Relaxed structures from a DFT study of Sc on Si's site at the C core of the 90° Shockley partial in SiC (F-43m)

They can include metastable forms and reference structures, such as a clean host or a free molecule. Learned potentials proposed many of the starting structures, and made any amorphous part.

The defect in the dipole's cell (C288ScSi287, net moment 1 μB), relaxed in r2SCAN:
576
Lattice="15.0888 -15.1411 0.0158 16.9147 15.1411 -0.0209 0 0 12.3218" pbc="T T T"
Si 15.61 -7.254 0.005
C 15.645 -5.362 0.005
C 20.928 -5.382 0.007
Si 22.701 -4.784 0.023
Si 6.602 -4.699 0.01
Si 17.43 -4.735 0.003
C 22.749 -2.903 0.026
C 27.847 -2.909 0.007
C 6.527 -2.803 0.005
C 12.189 -2.821 0.001
C 17.529 -2.846 0.001
Si 2.881 -2.2 0.008
Si 14.028 -2.199 0.003
C 2.634 -0.31 0.025
C 14.279 -0.314 0.004
Si 6.05 0.368 0.021
C 16.264 2.211 -0.002
Si 18.067 2.841 -0.006
Si 12.822 2.902 0
C 18.148 4.732 0.001
C 23.545 4.674 0.031
C 12.864 4.765 0.006
Si 25.361 5.348 0.014
Si 14.629 5.38 0.003
Si 19.949 5.35 0.006
C 9.343 7.244 -0.002
C 14.636 7.256 0.006
C 19.966 7.251 0.002
Si 11.107 7.858 0.021
Si 16.403 7.888 0
Si 21.758 7.882 0.007
C 11.083 9.718 0.049
C 16.367 9.774 -0.005
C 21.733 9.788 -0.005
Si 12.829 10.363 0.007
Si 18.131 10.407 -0.008
C 18.038 12.297 -0.018
Si 10.92 0.504 0.124
Si 23.486 2.732 0.076
Si 24.522 -2.316 0.172
C 25.044 -0.49 0.608
Si 8.8 0.512 1.181
C 26.598 -0.456 1.301
C 13.077 -12.938 1.54
Si 14.827 -12.296 1.547
C 14.749 -10.406 1.546
C 20.038 -10.365 1.531
Si 11.128 -9.789 1.55
Si 16.51 -9.771 1.546
C 11.15 -7.862 1.545
C 16.495 -7.885 1.545
C 21.78 -7.88 1.539
Si 18.262 -7.252 1.544
Si 12.936 -7.246 1.547
C 18.289 -5.373 1.544
C 7.549 -5.293 1.547
C 12.971 -5.343 1.547
Si 20.062 -4.758 1.546
Si 9.366 -4.665 1.51
Si 14.772 -4.728 1.546
C 20.133 -2.881 1.541
C 14.873 -2.834 1.548
C 9.407 -2.73 1.453
Si 11.329 -2.157 1.527
Si 16.689 -2.205 1.54
C 22.117 -0.418 1.493
C 16.919 -0.32 1.527
Si 18.744 0.308 1.5
Si 30.183 0.314 1.504
C 3.273 2.23 1.532
C 13.638 2.222 1.541
C 18.935 2.196 1.53
C 8.45 2.321 1.469
Sc 26.201 2.619 1.495
Si 20.77 2.797 1.54
Si 4.988 2.909 1.515
Si 15.419 2.852 1.541
Si 10.202 2.952 1.528
C 15.491 4.737 1.543
C 20.839 4.705 1.544
C 10.22 4.797 1.54
C 26.256 4.825 1.539
Si 6.701 5.407 1.509
Si 11.991 5.386 1.546
Si 17.274 5.368 1.542
C 22.667 7.25 1.549
C 17.29 7.258 1.541
Si 13.75 7.877 1.547
Si 19.073 7.888 1.541
C 13.716 9.751 1.548
C 19.044 9.785 1.535
Si 15.467 10.395 1.535
Si 20.823 10.426 1.534
C 15.379 12.277 1.522
Si 17.115 12.929 1.521
C 16.904 14.819 1.513
Si 23.55 -7.288 1.551
Si 7.546 -7.232 1.558
C 23.545 -5.442 1.56
Si 25.295 -4.827 1.626
C 3.83 -2.815 1.554
Si 21.904 -2.286 1.555
Si 26.966 -2.303 1.554
Si 5.612 -2.151 1.567
C 5.342 -0.26 1.61
C 11.733 -0.296 1.588
Si 3.481 0.346 1.56
Si 13.49 0.335 1.557
Si 22.655 5.318 1.569
C 11.99 7.246 1.557
C 25.266 -2.983 1.718
C 24.102 2.016 1.667
Si 23.845 0.21 1.861
C 9.087 -0.276 2.911
Si 8.594 -2.112 3.027
C 29.303 -0.344 3.011
Si 21.309 0.262 3.027
Si 27.44 0.278 2.997
Si 7.583 2.955 3.018
C 7.584 4.804 3.045
C 15.733 -12.926 3.087
Si 17.473 -12.283 3.09
C 12.064 -10.418 3.086
C 17.404 -10.401 3.086
Si 13.838 -9.782 3.085
Si 19.153 -9.758 3.081
C 8.434 -7.861 3.109
C 13.83 -7.884 3.085
C 19.135 -7.888 3.083
Si 15.609 -7.256 3.085
Si 20.897 -7.272 3.081
Si 10.237 -7.231 3.081
C 15.645 -5.365 3.085
C 20.903 -5.419 3.086
C 10.257 -5.297 3.072
Si 22.669 -4.846 3.094
Si 12.08 -4.705 3.086
Si 17.429 -4.737 3.084
Si 6.653 -4.643 3.094
C 22.669 -3.025 3.091
C 17.525 -2.85 3.082
C 27.852 -2.898 3.099
C 12.159 -2.802 3.096
C 6.648 -2.669 3.091
Si 2.872 -2.201 3.087
Si 14.018 -2.194 3.09
Si 19.315 -2.228 3.079
C 2.637 -0.309 3.085
C 14.279 -0.308 3.109
C 19.518 -0.342 3.061
Si 0.83 0.325 3.068
Si 16.092 0.324 3.085
Si 10.863 0.355 3.097
C 11.012 2.241 3.062
C 16.27 2.211 3.08
C 21.582 2.152 3.127
C 5.832 2.349 3.066
Si 18.073 2.839 3.078
Si 29.057 2.814 3.072
Si 12.788 2.86 3.077
C 12.845 4.737 3.084
C 18.153 4.733 3.08
C 23.54 4.674 3.129
Si 25.361 5.342 3.075
Si 9.346 5.406 3.075
Si 14.619 5.366 3.083
Si 19.955 5.354 3.084
C 14.63 7.246 3.085
C 9.341 7.255 3.083
C 19.976 7.262 3.081
Si 11.11 7.853 3.102
Si 16.398 7.883 3.081
Si 21.774 7.899 3.085
C 11.093 9.703 3.129
C 16.363 9.769 3.076
C 21.764 9.827 3.075
Si 12.829 10.366 3.092
Si 18.127 10.405 3.073
C 18.033 12.294 3.063
Si 14.473 12.916 3.054
Si 6.005 0.504 3.2
C 27.361 2.116 3.201
Si 23.461 2.734 3.195
Si 24.35 -2.345 3.271
C 23.825 -0.524 3.732
Si 8.118 0.518 4.267
C 22.286 -0.507 4.409
C 13.086 -12.934 4.632
Si 14.832 -12.297 4.631
C 14.748 -10.406 4.627
C 20.037 -10.363 4.63
Si 11.153 -9.787 4.622
Si 16.509 -9.771 4.626
C 11.142 -7.873 4.621
C 16.494 -7.886 4.626
C 21.781 -7.879 4.622
Si 12.935 -7.252 4.622
Si 18.261 -7.254 4.623
Si 23.549 -7.281 4.639
Si 7.542 -7.228 4.64
C 12.97 -5.351 4.622
C 18.287 -5.376 4.625
C 23.545 -5.43 4.646
C 7.547 -5.294 4.637
Si 20.06 -4.767 4.624
Si 9.363 -4.668 4.624
Si 14.772 -4.732 4.624
C 20.128 -2.896 4.623
C 3.814 -2.831 4.622
C 14.877 -2.841 4.625
C 9.401 -2.733 4.623
Si 21.9 -2.331 4.613
Si 26.958 -2.276 4.632
Si 5.582 -2.154 4.627
Si 16.69 -2.207 4.623
C 26.729 -0.399 4.55
C 16.918 -0.321 4.624
Si 3.427 0.341 4.64
Si 13.433 0.343 4.647
Si 18.723 0.314 4.608
Si 30.168 0.316 4.569
C 3.267 2.23 4.619
C 13.627 2.223 4.622
C 18.915 2.203 4.63
C 8.44 2.322 4.553
Si 15.416 2.849 4.62
Si 20.739 2.818 4.638
Si 26.362 2.799 4.635
Si 4.986 2.914 4.62
Si 10.196 2.91 4.598
C 15.489 4.735 4.622
C 20.83 4.72 4.633
C 26.282 4.712 4.619
C 10.217 4.771 4.61
Si 22.647 5.333 4.647
Si 6.702 5.405 4.596
Si 11.985 5.376 4.626
Si 17.273 5.365 4.621
C 11.988 7.238 4.638
C 17.289 7.255 4.62
C 22.662 7.258 4.632
Si 13.749 7.871 4.626
Si 19.071 7.884 4.62
C 13.718 9.744 4.626
C 19.04 9.78 4.613
Si 15.465 10.397 4.615
Si 20.818 10.417 4.613
C 15.376 12.284 4.601
Si 17.115 12.931 4.6
C 16.904 14.822 4.583
Si 25.301 -4.825 4.684
C 25.275 -2.979 4.74
Si 11.291 -2.159 4.651
C 5.187 -0.284 4.678
C 11.568 -0.27 4.693
C 24.554 2.137 4.737
Si 24.981 0.257 4.943
C 7.828 -0.285 5.979
Si 21.505 0.259 6.05
Si 8.322 -2.147 6.1
C 19.62 -0.339 6.105
C 29.366 -0.339 6.12
Si 27.564 0.264 6.076
C 21.677 2.156 6.142
C 5.882 2.258 6.144
Si 29.054 2.825 6.148
Si 7.59 2.942 6.105
C 7.583 4.792 6.13
Si 9.347 5.392 6.149
C 18.038 12.298 6.144
Si 14.472 12.909 6.14
C 15.734 -12.926 6.171
Si 17.472 -12.281 6.172
C 12.06 -10.417 6.168
C 17.405 -10.396 6.167
Si 13.84 -9.781 6.167
Si 19.153 -9.74 6.163
C 8.442 -7.881 6.177
C 13.826 -7.883 6.166
C 19.142 -7.869 6.164
Si 15.609 -7.255 6.166
Si 20.909 -7.251 6.163
Si 10.241 -7.247 6.163
C 15.644 -5.363 6.166
C 20.928 -5.381 6.168
C 10.27 -5.329 6.152
Si 22.701 -4.784 6.184
Si 6.601 -4.698 6.173
Si 12.088 -4.72 6.162
Si 17.431 -4.735 6.164
C 22.751 -2.902 6.186
C 27.849 -2.92 6.167
C 6.527 -2.802 6.168
C 12.188 -2.823 6.163
C 17.532 -2.845 6.163
Si 2.881 -2.2 6.17
Si 14.027 -2.2 6.165
Si 19.332 -2.221 6.154
C 2.633 -0.31 6.187
C 14.278 -0.314 6.167
Si 0.821 0.324 6.16
Si 16.081 0.324 6.156
Si 6.051 0.369 6.181
C 16.26 2.212 6.164
C 27.271 2.157 6.177
C 11.063 2.345 6.154
Si 18.063 2.843 6.163
Si 23.544 2.752 6.224
Si 12.82 2.902 6.161
C 18.147 4.734 6.165
C 23.548 4.68 6.19
C 12.864 4.765 6.167
Si 25.355 5.326 6.159
Si 14.628 5.381 6.164
Si 19.948 5.354 6.169
C 9.343 7.243 6.159
C 14.636 7.256 6.166
C 19.965 7.254 6.165
Si 11.107 7.856 6.181
Si 16.402 7.888 6.161
Si 21.756 7.883 6.168
C 11.083 9.715 6.209
C 16.366 9.774 6.156
C 21.732 9.789 6.157
Si 12.83 10.356 6.166
Si 18.13 10.408 6.153
Si 24.523 -2.323 6.331
Si 10.919 0.504 6.285
C 25.054 -0.502 6.765
Si 8.799 0.513 7.341
C 26.591 -0.498 7.471
C 9.406 -2.733 7.614
C 8.45 2.321 7.63
C 13.069 -12.937 7.7
Si 14.827 -12.296 7.706
C 14.747 -10.407 7.707
C 20.039 -10.365 7.692
Si 11.135 -9.811 7.71
Si 16.511 -9.77 7.707
C 11.132 -7.888 7.707
C 16.495 -7.884 7.706
C 21.78 -7.88 7.7
Si 12.93 -7.258 7.708
Si 23.549 -7.289 7.712
Si 7.546 -7.238 7.719
Si 18.264 -7.249 7.705
C 12.965 -5.353 7.708
C 18.292 -5.369 7.705
C 23.544 -5.445 7.721
C 7.549 -5.298 7.708
Si 20.067 -4.752 7.707
Si 9.366 -4.669 7.671
Si 14.77 -4.732 7.707
C 20.146 -2.869 7.702
C 3.83 -2.815 7.715
C 14.873 -2.837 7.709
Si 21.923 -2.271 7.715
Si 26.966 -2.329 7.713
Si 11.328 -2.159 7.688
Si 16.691 -2.205 7.701
Si 5.612 -2.15 7.727
C 22.165 -0.383 7.651
C 11.731 -0.297 7.749
C 16.924 -0.319 7.688
Si 3.484 0.347 7.72
Si 13.488 0.335 7.718
Si 18.753 0.311 7.661
Si 30.179 0.313 7.666
C 3.28 2.23 7.691
C 13.635 2.222 7.703
C 18.949 2.199 7.692
Si 26.276 2.724 7.703
Si 20.792 2.803 7.698
Si 4.992 2.91 7.675
Si 15.415 2.853 7.703
Si 10.201 2.952 7.689
C 15.489 4.739 7.704
C 20.843 4.708 7.706
C 26.245 4.666 7.697
C 10.22 4.796 7.7
Si 22.656 5.323 7.73
Si 6.701 5.407 7.67
Si 11.99 5.385 7.707
Si 17.272 5.37 7.703
C 11.99 7.244 7.718
C 22.667 7.25 7.71
C 17.289 7.26 7.702
Si 13.75 7.875 7.708
Si 19.071 7.89 7.702
C 13.717 9.748 7.709
C 19.043 9.787 7.696
Si 15.465 10.396 7.696
Si 20.822 10.426 7.695
C 15.376 12.281 7.682
Si 17.114 12.93 7.682
C 16.901 14.821 7.674
Si 25.294 -4.835 7.787
C 5.343 -0.259 7.771
C 24.381 2.106 7.821
C 25.263 -2.995 7.877
Si 23.918 0.232 8.03
C 9.086 -0.276 9.072
Si 27.4 0.262 9.115
C 15.745 -12.926 9.237
Si 17.481 -12.282 9.246
C 12.059 -10.425 9.247
C 17.406 -10.4 9.246
Si 13.839 -9.785 9.247
Si 19.155 -9.756 9.241
C 13.827 -7.887 9.246
C 19.137 -7.886 9.244
Si 15.609 -7.257 9.246
Si 20.898 -7.27 9.242
Si 10.237 -7.238 9.246
C 15.645 -5.366 9.245
C 20.905 -5.416 9.247
C 10.256 -5.303 9.232
Si 12.079 -4.708 9.248
Si 17.431 -4.735 9.245
C 17.53 -2.848 9.242
Si 2.872 -2.202 9.247
Si 19.322 -2.223 9.24
Si 8.593 -2.113 9.188
C 2.639 -0.309 9.244
C 19.537 -0.336 9.219
C 29.287 -0.337 9.168
Si 0.834 0.325 9.226
Si 16.093 0.325 9.244
Si 21.336 0.269 9.182
C 11.011 2.241 9.224
C 16.27 2.212 9.238
C 27.252 2.159 9.191
C 5.833 2.349 9.228
Si 18.074 2.841 9.233
Si 29.049 2.812 9.215
Si 12.786 2.86 9.239
Si 7.584 2.956 9.179
C 12.844 4.738 9.246
C 18.153 4.735 9.239
C 7.584 4.804 9.206
Si 9.346 5.405 9.236
Si 14.618 5.367 9.244
Si 19.955 5.356 9.244
C 14.629 7.246 9.247
C 9.341 7.254 9.244
C 19.975 7.264 9.241
Si 16.397 7.883 9.242
Si 21.772 7.899 9.246
C 16.363 9.77 9.236
C 21.763 9.828 9.235
Si 18.127 10.405 9.233
C 18.033 12.294 9.222
Si 14.468 12.917 9.215
C 8.442 -7.884 9.256
Si 22.671 -4.843 9.254
Si 6.652 -4.642 9.252
C 22.674 -3.02 9.251
C 27.852 -2.907 9.26
C 12.158 -2.805 9.256
C 6.648 -2.669 9.25
Si 14.018 -2.194 9.251
C 14.279 -0.308 9.269
Si 10.861 0.355 9.258
C 21.651 2.155 9.261
C 23.547 4.68 9.292
Si 25.358 5.322 9.251
Si 11.11 7.851 9.264
C 11.093 9.7 9.291
Si 12.83 10.359 9.254
Si 24.356 -2.345 9.431
Si 6.005 0.505 9.36
Si 23.539 2.756 9.357
C 23.837 -0.513 9.897
Si 8.119 0.518 10.429
C 22.294 -0.504 10.568
C 26.726 -0.403 10.689
Si 30.173 0.314 10.723
C 8.44 2.322 10.715
C 16.908 14.821 10.738
C 13.104 -12.935 10.754
Si 14.842 -12.296 10.772
C 14.75 -10.405 10.786
C 20.037 -10.363 10.79
Si 11.156 -9.788 10.793
Si 16.511 -9.77 10.786
C 11.143 -7.873 10.784
C 16.495 -7.885 10.786
C 21.781 -7.879 10.783
Si 12.936 -7.251 10.787
Si 18.262 -7.253 10.784
Si 23.549 -7.28 10.799
Si 7.542 -7.228 10.794
C 12.971 -5.351 10.783
C 18.288 -5.375 10.785
C 23.545 -5.43 10.806
C 7.547 -5.294 10.789
Si 20.061 -4.766 10.785
Si 25.301 -4.825 10.846
Si 9.363 -4.668 10.784
Si 14.773 -4.732 10.785
C 20.131 -2.894 10.783
C 3.814 -2.831 10.782
C 14.878 -2.84 10.784
C 9.4 -2.733 10.782
Si 21.904 -2.329 10.774
Si 26.956 -2.276 10.787
Si 5.583 -2.154 10.787
Si 11.291 -2.159 10.812
Si 16.691 -2.206 10.782
C 5.188 -0.284 10.838
C 16.92 -0.32 10.78
Si 3.427 0.342 10.8
Si 13.433 0.343 10.807
Si 18.726 0.314 10.762
C 3.268 2.231 10.778
C 13.627 2.223 10.782
C 18.924 2.203 10.773
Si 15.416 2.849 10.778
Si 20.75 2.816 10.776
Si 26.382 2.795 10.775
Si 4.986 2.914 10.781
Si 10.196 2.91 10.76
C 15.489 4.736 10.783
C 20.833 4.718 10.787
C 26.287 4.709 10.782
C 10.216 4.771 10.771
Si 22.649 5.333 10.815
Si 6.702 5.406 10.756
Si 11.985 5.376 10.788
Si 17.273 5.365 10.781
C 11.988 7.239 10.801
C 17.289 7.255 10.781
C 22.663 7.257 10.79
Si 13.749 7.872 10.789
Si 19.071 7.884 10.781
C 13.718 9.744 10.79
C 19.04 9.779 10.774
Si 15.466 10.396 10.775
Si 20.818 10.417 10.774
C 15.377 12.282 10.759
Si 17.116 12.93 10.759
C 25.274 -2.979 10.903
C 11.568 -0.27 10.854
C 24.571 2.139 10.924
Si 24.989 0.256 11.117
C 7.827 -0.285 12.141
C 27.427 2.096 12.136
Si 21.486 0.252 12.213
Si 27.603 0.261 12.193
C 15.73 -12.926 12.325
Si 17.469 -12.281 12.331
C 12.07 -10.413 12.329
C 17.405 -10.396 12.328
Si 13.842 -9.778 12.329
Si 19.153 -9.74 12.323
C 8.435 -7.858 12.324
C 13.831 -7.879 12.327
C 19.142 -7.869 12.325
Si 20.909 -7.252 12.324
Si 10.242 -7.24 12.327
C 10.272 -5.322 12.311
Si 12.09 -4.716 12.324
Si 19.327 -2.224 12.315
Si 8.322 -2.146 12.26
C 29.387 -0.353 12.276
C 19.608 -0.343 12.263
Si 0.82 0.324 12.319
Si 16.082 0.323 12.314
C 21.634 2.151 12.284
C 5.88 2.258 12.306
C 11.064 2.345 12.315
Si 29.09 2.821 12.28
Si 7.589 2.942 12.267
C 7.583 4.793 12.291
Si 9.347 5.393 12.31
Si 14.48 12.905 12.3
